At the r2SCAN meta-GGA level, the PtCuAl4(101) surface [P4/mmm] shows a surface energy γ of 1.38 J m⁻².
At the r2SCAN+rVV10 level, a (105)-oriented surface of lanthanum oxytelluride (La2O2Te) [I4/mmm] shows a surface energy γ of 0.93 J m⁻².